[DD-PBE0 on HSE06 geometries] zinc(II) oxide, Li-vacancy pair (Li_Zn–V_Zn), charge -1, spin 1, about C1 symmetry, nucleus: Zn with 4 O at 1.95 to 1.97 Å, 1.97 Å from the atom with the most spin, the higher in isotropic coupling's size of 2 such: quadrupole coupling eQVzz/h of ⁶⁷Zn = 11.1 MHz, net spin on the atom (in its Voronoi cell) = 0.005 electrons